| compound | functional | remark | surface energy [J m⁻²] |
|---|---|---|---|
| CuPt-ordered GaAs0.5P0.5(01-15) slab | r2SCAN | may be polar | 1.05 |